Calculated properties

Within r²SCAN+U, the (10-10) surface of SrMgCoF6 (P-31c, no. 163) (a half layer of Sr2F4 termination above MgCo) is found to have a filled surface states above valence top of 0.14 eV and a tensile surface stress averaged over directions of -0.1 N/m. Within r²SCAN+U, the (100) surface of orthorhombic yttrium orthoferrite (Pnma, no. 62) (2 O termination above Y) is found to have a filled surface states above valence top of 0.24 eV and a tensile surface stress averaged over directions of 0.9 N/m. Within DFT (r2SCAN), the (001) surface of yttrium oxysulfate (C2/c, no. 15) (Y termination above O) is found to have a filled surface states above valence top of 0.48 eV, an empty surface states below conduction bottom of 0.84 eV and a tensile surface stress averaged over directions of 0.5 N/m. Within DFT (r2SCAN), the (11-2) surface of HfTeO5 (C2/c, no. 15) (2 O termination above O) is found to have a filled surface states above valence top of 0.36 eV, an empty surface states below conduction bottom of 0.25 eV and a tensile surface stress averaged over directions of 2.8 N/m. Within DFT (r2SCAN), the (110) surface of rutile magnesium fluoride (F termination above Mg2F2) is found to have a filled surface states above valence top of 0.97 eV, an empty surface states below conduction bottom of 0.13 eV and a tensile surface stress averaged over directions of 0.6 N/m. Within DFT (r2SCAN), the (011) surface of beta-calcium pentafluoroaluminate (F termination above 2 F and Al) is found to have a filled surface states above valence top of 0.46 eV, an empty surface states below conduction bottom of 0.59 eV and a tensile surface stress averaged over directions of 1.2 N/m. The (100) surface of BaY2CoO5 (Pnma) (ending in 2 O over Y) was studied in r²SCAN+U, where its filled surface states above valence top equals 0.36 eV and its tensile surface stress averaged over directions equals -0.1 N/m. The (110) surface of Ba2HfSnO6 (Fm-3m, no. 225) (a half layer of O termination above Ba2HfSnO2) was studied in DFT (r2SCAN), where its filled surface states above valence top equals 0.41 eV, its empty surface states below conduction bottom equals 1.43 eV and its tensile surface stress averaged over directions equals 0.2 N/m.